Calculated properties

With PBEsol on r2SCAN geometries, we obtain for the recoil ejection of Br from the surface of H-terminated Si(111) (initially one H per surface Si) with 7.8 H atoms per nm² replaced by Br (primary knock-on atom Br in the topmost position, 1 Br–Si bond to the slab, directed along the normal toward vacuum, 1.15 nm² cell, 0 K) (remark: the same calculation in r2SCAN missed its lab check on differences between elements' cohesive energies) a single-point removal energy of neutral Br with no geometry optimization of 3.65 eV.
With PBEsol on r2SCAN geometries, we obtain for the recoil ejection of SiH from the surface of α-cristobalite SiO2(101) with 4.9 Si-H per nm² (kick along the outward normal to the group SiH as a whole, which has 3 Si-O bonds to the surface and whose Si lies 1.35 Å below the highest atom, 1.63 nm² cell at 0 K) (remark: not checked against measurements) a rigid separation energy of neutral SiH from the surface (no atoms relaxed) of 16.53 eV.
Calculations on the recoil ejection of SiF3 from the surface of Si0.5Ge0.5(100)-(2×1), with one H on each dimer atom, then modified (H replaced by F: 4.9 per nm²) (recoil group: whole SiF3, direction: outward normal, surface attachment: 1 Si-Ge bond, depth of group's Si below highest atom: 0.89 Å, cell: 1.22 nm², temperature: 0 K) with PBEsol on r2SCAN geometries (remark: not checked against measurements) yield a rigid separation energy of neutral SiF3 from the surface (no atoms relaxed) of 2.92 eV.